Formula	Space group	Case	Functional	Remark	Result
BeSe	F-43m	in tension along [111], other stresses relaxed	r²SCAN	-	volume change (at 1% tensile strain) 0.7 %; volume change (at 2.5% tensile strain) 1.7 %; volume change (at 5% tensile strain) 3.6 %; volume change (at 7.5% tensile strain) 5.4 %; volume change (at 10% tensile strain) 7.5 %; volume change (at 12.5% tensile strain) 9.6 %
beta-silicon nitride	P63/m	(Al_Si + Ti_Si) complex, charge 0, spin 1/2, about C1 symmetry, nucleus: Ti with 4 N at 1.83 to 1.89 Å, part of the defect, 4.48 Å from the atom with the most spin	HSE	transition-metal guests' couplings missed their lab check	principal ⁴⁷Ti hyperfine value (smallest in size) -0.01 MHz; principal ⁴⁷Ti hyperfine value (middle in size) 0.07 MHz; principal ⁴⁷Ti hyperfine value (largest in size) 0.12 MHz; core-polarization part of the isotropic ⁴⁷Ti hyperfine coupling -0.07 MHz
vacancy-compensated Gd-doped Pca2₁ HfO2, Gd on 6.25% of cation sites and vacancies on 1.56% of O sites	-	(001) film at -2% biaxial strain, one quasi-random Hf30Gd2O63 cell, uniform polarization reversal with oxygen crossing the cation planes, through Pbcm	r2SCAN+rVV10	not checked against measurements	switching barrier 141.2 meV per formula unit; energy of the reversed state relative to the start, with the dopants left in place 3.2 meV per formula unit; spontaneous polarization (half the charge switched along c) 66.2 μC/cm²
a-InGaZnO (In:Ga:Zn = 2:1:1)	-	Zn atom (bonded to 4 O; 3.37 Å from the defect) at an O vacancy holding one H (charge +1; as H on metal; the missing O was bonded to 3 In and 1 Zn; nearest metals In at 2.0 Å, Zn at 2.0 Å, In at 2.3 Å, In at 2.4 Å and Ga at 3.2 Å)	r²SCAN	such values missed their lab check; a learned potential made the glass	quadrupole coupling C_Q of ⁶⁷Zn -29.2 MHz; field-gradient asymmetry η 0.45
initially clean SrO-ended tetragonal SrTiO3(001) slab in which 2.5 O nm⁻² have each been replaced by 2 F	-	removal of one surface atom as TiF4(g), 1.21 nm² cell	rev-vdW-DF2//r2SCAN+rVV10	not checked against measurements; an upper bound	removal energy (at the easiest site found, with any ligands taken from the surface) 8.11 eV
substitutional carbon (C_O) with additional hydrogen near the a-Al2O3/a-InGaZnO4 heterointerface	-	1.2 Å into the amorphous InGaZnO4 from interface 1	HSE	one site in one model; includes a wider rearrangement of the stack; an unsure charge correction; its depth differs with its charge; the passivant doesn't stay bonded at the defect; not checked against measurements	passivation reaction energy (negative if exothermic) exchanging atoms with H2 molecules (Fermi level at mid-gap of amorphous InGaZnO4) -1.41 eV
NbN	Fm-3m	under a constant hydrostatic pressure of 4 GPa, in tension along [111], other stresses relaxed, stress and strain counted from the hydrostatic state	GGA-PBEsol	in r2SCAN the structure is unstable, or nearly so, even before it's strained	true tensile stress (at 12.5% tensile strain) 22.1 GPa; true tensile stress (at 15% tensile strain) 27.2 GPa; true tensile stress (at 17.5% tensile strain) 34.2 GPa; true tensile stress (at 20% tensile strain) 42.1 GPa; true tensile stress (at 22.5% tensile strain) 50.5 GPa; true tensile stress (at 25% tensile strain) 58.9 GPa
a-SiO2 surface at a free OH coverage of 1.4 per nm²	-	one impact of a neutral 25 eV Ne atom, incident along the normal, aimed at a point 0.1 Å from the highest Si atom, on a line that passes 1.28 Å from O at the top and 1.96 Å from H 0.1 Å above the top, slab at 0 K, depths below the host's highest atom, negative above it	r2SCAN molecular dynamics	one trajectory, not a mean; a learned potential made the glass	distance from the projectile to its nearest atom (at 30.1 fs) 2.01 Å; distance from the projectile to its nearest atom (at 37.6 fs) 2.33 Å; distance from the projectile to its nearest atom (at 45.1 fs) 2.82 Å
amorphous In-Ga-O with In:Ga = 2:1	-	In atom (bonded to 5 O; 3.88 Å from the defect) at an O vacancy holding one H (charge +1; as H on metal; the missing O was bonded to 1 In and 2 Ga; nearest metals Ga at 1.9 Å, Ga at 2.5 Å, In at 2.6 Å, In at 2.9 Å and Ga at 3.6 Å)	HSE06 on r2SCAN geometries	such values missed their lab check, which had only other elements; a learned potential made the glass	quadrupole coupling C_Q of ¹¹⁵In 153 MHz
a single Ag adatom on Al(110)	-	-	transition-state theory on PBEsol with r2SCAN+rVV10's prefactor	the same calculation in r2SCAN+rVV10 missed its lab check on barriers; the prefactor is assumed, and may be tenfold off	rate per path of exchange with a surface atom (25 °C) 1.1e+06 s⁻¹; rate per path of exchange with a surface atom (100 °C) 2.1e+07 s⁻¹; rate per path of exchange with a surface atom (250 °C) 5.9e+08 s⁻¹; rate per path of exchange with a surface atom (400 °C) 3.8e+09 s⁻¹
reaction Ru(tmm)* → Ru(CH2C(CH)CH2)* + H* on Al/Ru-terminated RuAl(110)	-	tmm: trimethylenemethane	rev-vdW-DF2	this method puts whole depositions too far uphill	reaction energy (each species adsorbed separately) -0.18 eV
Pr-doped, O-deficient tetragonal Hf0.5Zr0.5O2 (P42/nmc) with Pr on 12.5% of cation sites and compensating vacancies on 3.12% of O sites	-	stress-free, one quasi-random Hf14Zr14Pr4O62 cell	r2SCAN+rVV10	the tetragonal cell is distorted, and is tetragonal only on average	mean Bader charge of Pr 2.23 e; mean Bader charge of Hf 2.73 e; mean Bader charge of Zr 2.69 e; mean Bader charge of O -1.37 e
sphalerite (zinc(II) sulfide)	-	As_i center	HSE	-	distance from the As atom to its nearest neighbour, S (charge +1) 2.28 Å; distance from the As atom to its nearest neighbour, S (charge 0) 2.17 Å; distance from the As atom to its nearest neighbour, S (charge -1) 2.21 Å
amorphous In-Ga-O with In:Ga = 1:2	-	O atom (bonded to 1 In and 2 Ga; 1.72 Å from the defect) at interstitial H (charge -1; as a hydroxyl; nearest metals Ga at 2.5 Å, In at 2.6 Å, Ga at 2.8 Å, In at 2.9 Å and Ga at 2.9 Å)	HSE06 on r2SCAN geometries	such values missed their lab check; a learned potential made the glass; metals trap two of the electrons, and in HSE06 such forms are almost never as stable as charge +1; includes a lasting rearrangement of the glass; the sign means little, as η is near 1	quadrupole coupling C_Q of ¹⁷O -4.16 MHz
amorphous Ga2O3	-	Ga atom (bonded to 4 O; 3.78 Å from the defect) at an O vacancy (charge +2; the missing O was bonded to 2 Ga; nearest metals Ga at 2.5 Å, Ga at 2.9 Å, Ga at 3.2 Å, Ga at 3.4 Å and Ga at 3.6 Å)	HSE06 on r2SCAN geometries	such values missed their lab check; a learned potential made the glass; includes a lasting rearrangement of the glass	quadrupole coupling C_Q of ⁷¹Ga -18.4 MHz
ferroelectric orthorhombic hafnium dioxide	-	(Si_Hf + Y_Hf) complex, in its lowest form at each charge	r²SCAN	the pair may not be bound; not checked against measurements	lowest principal value of the elastic dipole (positive if it expands the crystal) (charge -3, Fermi level at the valence band top) 18.7 eV; middle principal value of the elastic dipole (positive if it expands the crystal) (charge -3, Fermi level at the valence band top) 20.8 eV; highest principal value of the elastic dipole (positive if it expands the crystal) (charge -3, Fermi level at the valence band top) 29.8 eV
clean Mo(110) surface	-	O atom (bonded to C, and to 3 Mo of the surface) of intact adsorbed Ru(acac)3, coverage 0.65 per nm²	r2SCAN ΔSCF on r2SCAN+rVV10 geometries	not checked against measurements; partly dissociated, with a bond stretched by over 18%; at best metastable, as a reacted form is lower	core-level O 1s binding-energy shift (relative to O bonded to 2 H in gaseous H2O, after adding the adsorbate-free surface's work function) -3.24 eV; initial-state part of the O 1s shift (relative to O bonded to 2 H in gaseous H2O, after adding the adsorbate-free surface's work function) 2.29 eV; final-state (screening) part of the O 1s shift (relative to O bonded to 2 H in gaseous H2O, after adding the adsorbate-free surface's work function) -5.53 eV
2H-WSe2 (P63/mmc) with V on 12.5% of the W sites (2.0×10²¹ cm⁻³)	-	bulk layered crystal, periodic array of neutral dopants, at the undoped r2SCAN+rVV10 lattice, no spin-orbit coupling	LAK on r2SCAN+rVV10 geometries	not checked against measurements	mean energy of the majority-spin V d level in the conduction band (above the valence band edge) 1.59 eV; bottom of the majority-spin V d level in the conduction band (above the valence band edge) 0.91 eV; top of the majority-spin V d level in the conduction band (above the valence band edge) 2.73 eV; filling of the majority-spin V d level in the conduction band 0.0 %; share on V of the majority-spin V d level in the conduction band 46 %
zinc(II) oxide	-	Mn_Zn center, charge 0, spin 5/2, about C3v symmetry, nucleus: O with 3 Zn at 1.96 to 1.97 Å and 1 Mn at 2.04 Å, 2.04 Å from the atom with the most spin	r2SCAN on HSE06 geometries	-	quadrupole coupling eQVzz/h of ¹⁷O 1.41 MHz; net spin on the atom (in its Voronoi cell) 0.083 electrons
dissociation of adsorbed AlI3 into adsorbed AlI2 and I on Al/Ir-terminated IrAl(110) with 3.9 preadsorbed Al atoms per nm²	-	1.02 nm² cell	rev-vdW-DF2	-	Al-I distance in the transition state (breaking bond) 3.55 Å; magnitude of the transition state's imaginary frequency (rigid slab) 41 cm-1; net Bader charge on the adsorbate in the transition state -1.27 e; zero-point correction to the forward barrier -0.01 eV
NiSi2	Fm-3m	Cd migration by the vacancy mechanism, on Si's site, paired with a vacancy of Si, rich limits set by the pure elements or spontaneous vacancies, ignoring other compounds	r²SCAN	this method missed its lab check; an upper bound; diffusion in real samples may be far faster	activation energy of diffusion with equilibrium vacancies (Ni-rich) 1.38 eV; activation energy of diffusion with equilibrium vacancies (Si-rich) 1.55 eV
monoclinic (P21/c) Hf0.5Zr0.5O2 with N on 3.12% of the anion sites and compensating vacancies on 1.56% of the O sites	-	clamped to the polar phase's (001) plane at -2% biaxial strain, in its own lowest orientation, one quasi-random Hf16Zr16O61N2 cell	r2SCAN+rVV10	-	mean Born effective charge of Hf 5.14 e; mean Born effective charge of Zr 5.25 e; mean Born effective charge of O -2.62 e; mean Born effective charge of N -3.14 e
c-C(C)CHCHCHCH/Rh(100)	-	-	optB88-vdW//rev-vdW-DF2	the same calculation in rev-vdW-DF2 missed its lab check	formation energy (against CH4(g) and H2(g)) 5.24 eV
rock-salt PbSe	Fm-3m	W on Pb's site	r2SCAN+rVV10	the spin is unsure	local moment on the W atom (charge +1, in its PAW sphere) 2.46 μB